{"compound": "β-gallium oxide", "space_group": "C2/m", "system": "N-on-O substitution adjacent to a vacancy on the O sublattice, charge +1, on the Ga site with 4 O at 1.84 to 1.87 Å, the O site with 4 Ga at 1.87 to 2.08 Å and the O site with 4 Ga at 1.87 to 2.08 Å", "method": "DFT-r2SCAN", "remark": "such values missed their lab check, which had only other elements", "Ga 2p EB(defective) − EB(pristine) in the initial-state picture for an atom 2.2 Å from the defect centre [eV]": 0.71, "Ga 2p EB(defective) − EB(pristine) in the initial-state picture for an atom 2.5 Å from the defect centre [eV]": 0.36, "Ga 2p EB(defective) − EB(pristine) in the initial-state picture for an atom 2.6 Å from the defect centre [eV]": 0.36, "Ga 2p EB(defective) − EB(pristine) in the initial-state picture for an atom 3.1 Å from the defect centre [eV]": 0.68, "Ga 2p EB(defective) − EB(pristine) in the initial-state picture for an atom 3.5 Å from the defect centre [eV]": -0.05, "Ga 2p EB(defective) − EB(pristine) in the initial-state picture for an atom 4.7 Å from the defect centre [eV]": 0.00}
{"compound": "wurtzite GaN", "space_group": "P63mc", "system": "B on Ga's site next to a vacancy of N, charge +1", "method": "DFT-r2SCAN", "remark": "such values missed their lab check, which had only other elements", "mean initial-state Ga 2p binding energy shift of 3 atoms at 2.6 Å from the defect centre, relative to the pristine crystal [eV]": 0.75, "mean initial-state Ga 2p binding energy shift of 3 atoms at 3.8 Å from the defect centre, relative to the pristine crystal [eV]": 0.55}